Computed values

When ZnV2P4O14 (P-1) is calculated with PBE0, the total magnetic moment per atom is 0.19 Bohr magnetons per atom.

We ran WC on the Ni-Sn-Bi compound Ni3Sn2Bi2 (C2/m, monoclinic) and found that its D(E) averaged from about 0.2 eV below to about 0.2 eV above E_F is 0.482 states/eV per atom.